r²SCAN gives PdAgZnIn(110) surface in #216 (film thickness 4.5 Å) a nearest-neighbor distance averaged over all atoms of 2.662 Å, a slab thickness d between the centres of the outermost atoms of 2.842 Å and a smallest interatomic separation of 2.573 Å.
GGA-PBEsol predicts that TiNiAl$_{2}$(11$\bar{2}$0) surface in #156 (film thickness 7.0 Å) has a computed VBM–CBM gap of 0.00 eV.
GGA-PBEsol predicts that In$_{6}$Bi$_{2}$SbSe$_{3}$ in #12 has an average distance d$_{avg}$ from Sb to the 6 nearest atoms of 2.956 Å and an average distance d$_{avg}$ from Bi to the 6 nearest atoms of 3.010 Å.
r²SCAN gives a neutral Ca vacancy (site 1 of 2) in Ca3AsP2 in P-62m (36-atom cell) an average displacement of first-nearest-neighbor atoms away from the defect site of 0.010 Å and a maximum host-atom displacement of 0.148 Å.